2H-MoSe2 (P63/mmc) with a substitutional F_Se density of 3.2×10²⁰ cm⁻³ (1% of the Se sublattice), bulk layered material, dopants in the neutral charge state, periodically repeated, pristine-host r2SCAN+rVV10 cell, Cs (m) point symmetry at the dopant site, without SOC / LAK on r2SCAN+rVV10 geometries (remark: not checked against measurements; another form is close in energy, and other methods may prefer it) / projection of the CBM state onto F: 0.6 % / CBM exchange splitting ΔEex (minority − majority): 0.001 eV